Simulation summary

crystal, space group, system, method, remark, result
GeAsSe, Pnna, F on the Se site (F_Se), r2SCAN+rVV10 with HSE06 band edges, -, (0/+) donor level above the valence band 1.16 eV; (0/+) donor level below the conduction band 1.11 eV; (-/0) acceptor level above the valence band 1.20 eV; (-/0) acceptor level below the conduction band 1.07 eV
Hf4Ca3SrO12, Pm, "Al on the Hf site (Al_Hf), 2c lattice site at (0.99, 0.25, 0.46) in reduced coordinates", r2SCAN with HSE06 band edges, further charges may be stable, (-/0) acceptor level above the valence band 1.28 eV; (-/0) acceptor level below the conduction band 4.79 eV
Zn3Te2Se, Cc, F on the Se site (F_Se), r2SCAN+rVV10 with HSE06 band edges, -, (-/+) transition level above the valence band 1.35 eV; (-/+) transition level below the conduction band 0.87 eV
Tl2Rb3I5, C2/m, vacant Tl site (Va_Tl), r2SCAN+rVV10 with HSE06 band edges, further charges may be stable, (-/0) acceptor level above the valence band 0.85 eV; (-/0) acceptor level below the conduction band 2.95 eV
berlinite (AlPO4), P3121, H at an interstitial site (H_i), hybrid DFT (HSE06), -, (-/+) transition level above the valence band 4.97 eV; (-/+) transition level below the conduction band 2.74 eV
Li8PbO6, R-3, "Li vacancy, site 18f at 0.02 0.37 0.88", hybrid DFT (HSE06), further charges may be stable, (0/+) donor level above the valence band 0.34 eV; (0/+) donor level below the conduction band 3.74 eV; (-/0) acceptor level above the valence band 0.60 eV; (-/0) acceptor level below the conduction band 3.48 eV
Mg2CdS3, Fdd2, "S vacancy, site 16b at 0.01 0.08 0.88", DD-RSH-CAM, further charges may be stable, (0/2+) transition level above the valence band 2.49 eV; (0/2+) transition level below the conduction band 1.97 eV
PdCa2O4, Pbam, antisite Ca on the Pd sublattice (Ca_Pd), hybrid DFT (HSE06), further charges may be stable, (2-/-) double acceptor level above the valence band 0.82 eV; (2-/-) double acceptor level below the conduction band 1.62 eV
GaIn7P8, F-43m, H at an interstitial site (H_i), r2SCAN+rVV10 with HSE06 band edges, -, (-/+) transition level above the valence band 1.18 eV; (-/+) transition level below the conduction band 0.23 eV
Cu2MgSnSe4, I-4, Cr on Sn's site, r2SCAN with HSE06 band edges, further charges may be stable, (-/0) acceptor level above the valence band 0.96 eV; (-/0) acceptor level below the conduction band 0.01 eV
NiAs-type BaO, P63/mmc, Ni on Ba's site, hybrid DFT (HSE06), -, (0/+) donor level above the valence band 0.76 eV; (0/+) donor level below the conduction band 3.04 eV; (-/0) acceptor level above the valence band 2.23 eV; (-/0) acceptor level below the conduction band 1.57 eV
zinc-blende CdTe, F-43m, Y on Cd's site, r2SCAN+rVV10 with HSE06 band edges, -, (0/+) donor level above the valence band 1.56 eV; (0/+) donor level below the conduction band 0.01 eV
CuScHfS4, Imma, "N on S's site, site 8h at 0 0.01 0.25", hybrid DFT (HSE06), -, (-/0) acceptor level above the valence band 0.01 eV; (-/0) acceptor level below the conduction band 0.89 eV
Sn2P2Se6, P21/c, "Sb on the Se site (Sb_Se), Wyckoff 4e, x = 0.29, y = 0.7, z = 0.96", r2SCAN+rVV10 with HSE06 band edges, further charges may be stable, (-/3+) transition level above the valence band 0.56 eV; (-/3+) transition level below the conduction band 1.15 eV
β-Si3N4, -, Si-C pair (Si_N–C_N), DFT (r2SCAN), the host may rearrange around C_N–Si_N(+2), (0/2+) transition level above the valence band 0.25 eV
Ag2CdSnSeS3, Cm, F on Se's site, r2SCAN+rVV10 with HSE06 band edges, -, (-/+) transition level above the valence band 0.90 eV; (-/+) transition level below the conduction band 0.22 eV
ZnSnAsP, I212121, Al on Sn's site, r2SCAN with HSE06 band edges, -, (-/0) acceptor level above the valence band 0.02 eV; (-/0) acceptor level below the conduction band 1.12 eV
Zn3BeO4, Pmn21, "Al on Zn's site, site 4b at 0.25 0.33 0.5", hybrid DFT (HSE06), -, (0/+) donor level above the valence band 3.43 eV; (0/+) donor level below the conduction band 0.06 eV
wurtzite AlN, P63mc, Li-Be pair (Li_Al–Be_Al), PBE0, -, (0/+) donor level above the valence band 0.80 eV; (-/0) acceptor level above the valence band 1.32 eV; (2-/-) double acceptor level above the valence band 1.96 eV; (3-/2-) triple acceptor level above the valence band 3.19 eV
ZrS3, Cmcm, "Cl on the S site (Cl_S), 4c lattice site at (0, 0.72, 0.25) in reduced coordinates", hybrid DFT (HSE06), -, (0/+) donor level above the valence band 1.69 eV; (0/+) donor level below the conduction band 0.13 eV; (-/0) acceptor level above the valence band 1.82 eV; (-/0) acceptor level below the conduction band 0.00 eV
half-Heusler NiScSb, F-43m, C on the Sb site (C_Sb), r2SCAN with HSE06 band edges, -, (-/0) acceptor level above the valence band 0.02 eV; (-/0) acceptor level below the conduction band 0.37 eV
tetradymite (Bi2Te2S), -, F on the S site (F_S), DD-RSH-CAM, further charges may be stable, (0/+) donor level above the valence band 0.65 eV; (0/+) donor level below the conduction band 0.00 eV
Tl2SiS3, P-1, "antisite Si on the S sublattice (Si_S), atomic position 2i: 0.48, 0.75, 1.0", hybrid DFT (HSE06), -, (0/2+) transition level above the valence band 0.81 eV; (0/2+) transition level below the conduction band 1.83 eV; (-/0) acceptor level above the valence band 1.60 eV; (-/0) acceptor level below the conduction band 1.04 eV; (2-/-) double acceptor level above the valence band 1.82 eV; (2-/-) double acceptor level below the conduction band 0.82 eV
Mg3Rb4H10, Cmce, "vacant Mg site (Va_Mg), crystallographic site 4a located at 0, 0, 0", hybrid DFT (HSE06), -, (0/2+) transition level above the valence band 2.04 eV; (0/2+) transition level below the conduction band 2.43 eV; (2-/0) transition level above the valence band 3.00 eV; (2-/0) transition level below the conduction band 1.47 eV
monoclinic HfO2, -, Si-Lu pair (Si_Hf–Lu_Hf), PBE0, the host may rearrange around Lu_Hf–Si_Hf(+1), (0/+) donor level above the valence band 0.83 eV
SrSeO3, P21/m, Ni on Sr's site, r2SCAN with HSE06 band edges, -, (0/+) donor level above the valence band 0.71 eV; (0/+) donor level below the conduction band 4.43 eV; (-/0) acceptor level above the valence band 3.76 eV; (-/0) acceptor level below the conduction band 1.39 eV; (2-/-) double acceptor level above the valence band 4.02 eV; (2-/-) double acceptor level below the conduction band 1.13 eV
Ga4ZnAs4S, R3m, vacant S site (Va_S), hybrid DFT (HSE06), -, (0/2+) transition level above the valence band 0.19 eV; (0/2+) transition level below the conduction band 1.24 eV
Sc2W3O12, Pbcn, "Sc on W's site, site 8d at 0.14 0.4 0.38", hybrid DFT (HSE06), -, (-/0) acceptor level above the valence band 3.15 eV; (-/0) acceptor level below the conduction band 2.60 eV; (3-/-) transition level above the valence band 3.35 eV; (3-/-) transition level below the conduction band 2.39 eV
tetragonal KHF2, -, Li at an interstitial site (Li_i), r2SCAN with HSE06 band edges, -, (0/+) donor level above the valence band 9.18 eV; (0/+) donor level below the conduction band 0.22 eV
W2O11P2, Pnma, "Mo on the W site (Mo_W), 4c lattice site at (0.2, 0.25, 0.6) in reduced coordinates", r2SCAN with HSE06 band edges, "Its formation energy is below zero at every Fermi level, so either the crystal takes up this defect in bulk, or a competing phase that would limit it isn't listed", (-/0) acceptor level above the valence band 3.30 eV; (-/0) acceptor level below the conduction band 0.66 eV
BeSeO3·H2O, P212121, Ga on the Be site (Ga_Be), hybrid DFT (HSE06), -, (-/+) transition level above the valence band 4.15 eV; (-/+) transition level below the conduction band 2.43 eV
AgLa3SiS7, P63, vacant Ag site (Va_Ag), hybrid DFT (HSE06), -, (0/+) donor level above the valence band 0.45 eV; (0/+) donor level below the conduction band 2.35 eV; (-/0) acceptor level above the valence band 0.73 eV; (-/0) acceptor level below the conduction band 2.07 eV